Calculated properties

Q: What does transition-state theory on r2SCAN+rVV10 with PBEsol's prefactor give for a single W adatom at an A step (with a square microfacet) of Ru(0001) (remark: this method missed its lab check on barriers; the adatom is metastable, as it's lower once it enters or rearranges the surface; the slab's magnetism may be an artefact)?
A: The downhill hop rate across the step edge, per path, 25 °C is 2.1e-10 s⁻¹, the downhill hop rate across the step edge, per path, 100 °C is 5.7e-06 s⁻¹, the downhill hop rate across the step edge, per path, 250 °C is 0.65 s⁻¹ and the downhill hop rate across the step edge, per path, 400 °C is 420 s⁻¹.

Q: What does transition-state theory on PBEsol with r2SCAN+rVV10's prefactor give for a single Ru atom adsorbed at the B step edge (triangular microfacet) of Ir(111) (remark: the same calculation in r2SCAN+rVV10 missed its lab check on barriers; functionals disagree on its spin)?
A: The downhill hop rate across the step edge, per path, 25 °C is 2.8e+06 s⁻¹, the downhill hop rate across the step edge, per path, 100 °C is 4.1e+07 s⁻¹, the downhill hop rate across the step edge, per path, 250 °C is 8.7e+08 s⁻¹ and the downhill hop rate across the step edge, per path, 400 °C is 4.7e+09 s⁻¹.

Task: estimate the transition-state theory on PBEsol with r2SCAN+rVV10's prefactor result for a single Cu adatom at an Ta-substituted A-type step of Cu(111), with every second edge atom replaced by Ta (remark: the same calculation in r2SCAN+rVV10 missed its lab check on barriers; the added element's arrangement is assumed).
Answer: downhill hop rate across the step edge, per path, 25 °C 1.4e+06 s⁻¹, downhill hop rate across the step edge, per path, 100 °C 2.6e+07 s⁻¹, downhill hop rate across the step edge, per path, 250 °C 7e+08 s⁻¹ and downhill hop rate across the step edge, per path, 400 °C 4.4e+09 s⁻¹

Q: What does transition-state theory on RPBE with r2SCAN+rVV10's prefactor give for a single Mo adatom at a close-packed step on Mo(110) with Ag in every other edge site (remark: the same calculation in r2SCAN+rVV10 missed its lab check on barriers; the adatom is metastable, as it's lower once it enters or rearranges the surface; the added element's arrangement is assumed)?
A: The downhill hop rate across the step edge, per path, 25 °C is 1.7e-20 s⁻¹, the downhill hop rate across the step edge, per path, 100 °C is 6.2e-14 s⁻¹, the downhill hop rate across the step edge, per path, 250 °C is 1.9e-06 s⁻¹ and the downhill hop rate across the step edge, per path, 400 °C is 0.027 s⁻¹.